We ran PBEsol on CsH2I4Rb (I422, #97) and found that its V/N is 38.8 Å³/atom.

When GaIrMgZr (F-43m, #216) is calculated with r2SCAN, the V/N is 16.4 Å³/atom.

We ran r²SCAN+rVV10 on cesium hexafluoroosmate(V) (CsOsF6) (R-3m, #166) and found that its me* is 4.95 m_0.

We ran LDA on AgAuTi (I4mm, #107) (at the lattice parameters of TiPtAu) and found that its magnetic moment per atom is 0.00 μB/atom.

When Ba4S2SeTe (Pmmm, #47) is calculated with PBEsol, the V/N is 35.2 Å³/atom.

When FeCo2Pd (P4mm) is calculated with PBEsol, the magnetic moment per atom is 1.60 μB/atom.

When Ag2Cd2Cs2SeTe3 (C2, #5) is calculated with r2SCAN (remark: without LO-TO splitting), the highest-frequency Γ mode without LO–TO splitting is 156 cm⁻¹.

When Au2C2N2OS (Pm, #6) (biaxial ε∥ = +3%, (001) plane) is calculated with HSE06+D3, the softest optical mode frequency at q = 0 (negative if unstable) is 43.78 cm⁻¹.

When BaCdOSe (P6_3mc, #186) (+1.5% biaxial (0001) strain at constant perpendicular cell length) is calculated with r2SCAN, the ΔE vs. the undeformed cell is 4.641 meV/atom and the average in-plane stress (σxx + σyy)/2 (tensile > 0) is 1.869 GPa.

When CGeSiSn (Cc, #9) (P = 10 GPa) is calculated with HSE06, the distance from Si to its farthest first-shell neighbor is 1.877 Å and the ΔV/V is -7.266 %.

When Cl5Cs2FKPd (Cm, #8) (at the lattice parameters of Rb2KPdCl5F) is calculated with PBEsol+DMFT, the largest screened d-shell local moment in the paramagnetic phase is 0.678 μ_B and the max. instantaneous d moment is 1.155 μ_B.

We ran PBEsol on AlGaO8Ta2 (Cm, #8) and found that its softest optical mode frequency at q = 0 (negative if unstable) is 88.26 cm⁻¹, its orientationally averaged electronic relative permittivity εr,∞ is 4.090 and its long-wavelength index of refraction (isotropic average) is 2.022.

We ran PET-OMAD-S (machine-learned potential) on AgAuIn4 (P4/mmm, #123) and found that its arithmetic mean of the Voigt and Reuss shear moduli is 12.36 GPa, its VRH-averaged elastic modulus E is 34.73 GPa, its ν_VRH is 0.405, its polycrystalline P-wave velocity is 2.926 km/s, its transverse acoustic velocity vT in polycrystalline form is 1.169 km/s and its elastic-constant Debye temperature TD is 137.9 K.

When GaHPRb (P6_3mc, #186) is calculated with PET-OMAD-S+D3(BJ) (machine-learned potential), the elastic stiffness c44 is 31.12 GPa, the ν_VRH is 0.233, the polycrystalline P-wave velocity is 4.498 km/s, the transverse acoustic velocity vT in polycrystalline form is 2.655 km/s and the elastic-constant Debye temperature TD is 322.3 K.

We ran r2SCAN on MgGeN2 (R-3m) (+3% biaxial strain in the (10-10) plane) and found that its softest optical mode frequency at q = 0 (negative if unstable) is 178.7 cm⁻¹, its orientation-averaged phonon thermal conductivity at 300 K is 11.96 W/(m·K), its in-plane (⊥ c) lattice thermal conductivity at 300 K is 13.43 W/(m·K), its c-axis lattice thermal conductivity at 300 K is 9.031 W/(m·K) and its orientation-averaged phonon thermal conductivity at 300 K for isotopically pure material is 12.37 W/(m·K).

When CSi3 (P-6m2, #187) (biaxial ε∥ = +1.5%, (0001) plane) is calculated with r2SCAN, the DOS within ~0.2 eV of EF is 0.113 states/eV per atom, the ΔE vs. the undeformed cell is 5.336 meV/atom and the average in-plane stress (σxx + σyy)/2 (tensile > 0) is 3.879 GPa.

When ReO3-type CaF6Hf is calculated with LDA (remark: without LO-TO splitting), the highest-frequency Γ mode without LO–TO splitting is 656 cm⁻¹.

When F4SbTl (C2, #5) is calculated with PBEsol (remark: doubtful: it relaxed to a cell whose proportions differ from the given one's by over 8%), the softest optical mode frequency at q = 0 (negative if unstable) is 42.54 cm⁻¹.

When GaIn3S3Se3 (R3, #146) (biaxial ε∥ = -1%, (0001) plane) is calculated with LDA, the V/N is 22.0 Å³/atom.

When MgS3Se2Zn4 (R3m, #160) is calculated with PBEsol+D3(BJ), the V/N is 20.5 Å³/atom.

When BaHgP2Sr (Cmc2_1, #36) is calculated with HSE06, the calculated direct band gap is 1.028 eV.

We ran RS-DDH on CN (Pnnm, #58) (+2.4% biaxial (010) strain at constant perpendicular cell length) (remark: doubtful: the cell may not be fully relaxed) and found that its calculated direct band gap is 5.674 eV.

When H6MgSr2 (P-3m1, #164) is calculated with PBEsol+D3(BJ), the enthalpy of formation is -0.65 eV/atom.

When chalcopyrite silver aluminum selenide (I-42d, #122) (under uniaxial strain of +2% in the [100] direction) is calculated with r2SCAN, the εs is 8.5.